Simulation summary

cubic Ba3GeO5 (P-43m, No. 215), gallium on the germanium site, 1 out of 4 by HSE06 (remark: doubtful: the run may have ended in a false, metastable or unconverged electronic or spin state) → theoretical widest gap near the Fermi level 3.830 eV
tetragonal Ru2CoCu2Al5 (P4mm, No. 99) by r2SCAN → density of states within about 0.4 eV of the Fermi level 0.384 states/eV per atom, spin polarisation near the Fermi level 0.48 %, largest spin moment on one atom 0.673 μB
tetragonal Ta2NbSb (P42/mmc, No. 131) by r²SCAN+SOC → density of states within about 0.4 eV of the Fermi level 0.509 states/eV per atom
monoclinic Au8Cu3 (C2/m, No. 12), neutral hydrogen interstitial, 33-atom cell, Cu-rich growth conditions by SevenNet-0 (machine-learned potential) → defect formation energy 0.3 eV
LaFeCoB2 (I-4m2), (100) surface, 5.4 Å film by r2SCAN → surface energy 2.5 J/m2
K2NaIrH6 (Fm-3m), (110) surface, 5.7 Å film by HSE06 → surface energy 0.4 J/m2
Sr2Sc4SO7 (C2/m) by r2SCAN → mean distance from O to its 2 nearest neighbours 2.123 Å, mean distance from S to its 2 nearest neighbours 2.552 Å
CuPS (Pnma), (010) surface, 7.1 Å film by LDA (remark: doubtful: it includes the strain energy of another functional's geometry) → surface energy 0.7 J/m2
Sr2RhCuO6, slab cut parallel to the (100) plane, roughly 10 angstroms thick by r2SCAN → density of states within about 0.2 eV of the Fermi level 0.167 states/eV per atom, spin polarisation near the Fermi level -86.39 %, largest spin moment on one atom 1.221 μB
(11-20)-oriented hexagonal ScNbN2 surface (P63/mmc, No. 194), thickness t = 7.6 Å by PBEsol → surface energy 3.2 J/m2
Sr2YS3 (P-3m1) by r2SCAN → lattice constant a 4.103 Å, lattice constant c 10.26 Å, density 4.002 g/cm³, mean distance to the nearest neighbour 2.889 Å, shortest distance between two atoms 2.820 Å
monoclinic Au5Ag2Cu (C2/m, No. 12), neutral gold vacancy (next to 8 Au and 4 Cu), 32-atom supercell, referenced to the pure elements by r²SCAN+SOC (remark: doubtful: it includes the strain energy of another functional's geometry) → defect formation energy 0.6 eV